Computed values

## Hf3ZrSe8, sheet, +6% uniaxial strain along a shortest lattice vector
PBEsol results
electron effective mass: 0.35 mₑ

## 4H-carborundum (P63mc), -2% uniaxial strain along [11-20]
GFN1-xTB (tight binding) results
lowest zone-center optical phonon frequency (negative if imaginary): 169.1 cm^-1

## LaLuY2O6 (P3m1), -0.75% biaxial strain in the (0001) plane
MACE-MPA-0 (machine-learned potential) results
strain-induced change in total energy: 1.231 meV atom⁻¹
mean biaxial stress (tension positive): -1.876 GPa

## Hf4NiGa5 (P4/m)
PBE results
maximum atom-resolved spin moment: 0.000 μB

## BiMn2ScO6 (R3), -2.4% biaxial strain in the (0001) plane
PBE results
strain component in the direction normal to (0001): 2.878 %

## TaCrP8 (C2), +2% biaxial strain in the (001) plane
RPBE results
average DOS within approximately ±0.2 eV of the Fermi level: 0.263 states/eV per atom

## IrCoSi2 (P21), -0.5% biaxial strain in the (001) plane
MACE-MPA-0 (machine-learned potential) results
strain-induced change in total energy: 0.639 meV atom⁻¹
mean biaxial stress (tension positive): -1.700 GPa

## Ga2AlPAs2 (I-4m2), +3% biaxial strain in the (001) plane, other dimensions held
optB88-vdW results
calculated E_g: 0.42 eV

## WRe2 (P-3m1)
PBE results
average DOS within approximately ±0.2 eV of the Fermi level: 0.879 states/eV per atom

## Cd2HgF6 (P-3m1), +1.5% biaxial strain in the (0001) plane
PBEsol results
strain-induced change in total energy: 1.366 meV atom⁻¹
mean biaxial stress (tension positive): 1.209 GPa

## ordered Cd0.5Zn0.5Te (P-4m2), -3% biaxial strain in the (001) plane
PBE results
remark: doubtful
one-third of the trace of the high-frequency dielectric tensor: 9.328
direction-averaged n(0): 3.054

## MnFeNi2P2 (Pmn21)
PBEsol results
net spin moment: 0.52 μB/atom